Calculated properties

In4GaBP3As3 in Cm by LDA -> energy of mixing from In4Ga2P3As3 and In4B2P3As3 in the Cm structure 7.222 meV/atom